Computed values

| Crystal | System | Method | Remark | log10(R_Ru(0001)/R_SiO2) for uptake at 150 °C | log10(R_Ru(0001)/R_SiO2) for uptake at 250 °C | log10(R_Ru(0001)/R_SiO2) for uptake at 350 °C |
|---|---|---|---|---|---|---|
| clean ruthenium (0001) versus OH-terminated amorphous SiO2 (4.1 OH/nm²) | initial uptake of bis(cyclopentadienyl)ruthenium after the inhibitor butanal (100 Pa; a layer with a one-molecule gap in each cell wherever it stays), precursor supplied at 10 Pa | transition-state theory on optB88-vdW//r2SCAN+rVV10 (no better than guessing on published processes) | r2SCAN+rVV10 missed its lab check on sticking probabilities; first steps on ideal surfaces, not a film's selectivity; one patch of a glass that a learned potential made; the slab has a lower form; this approach missed its lab check on selectivity; uptake on Ru(0001) may be too high | 14.4 | 11.6 | 9.5 |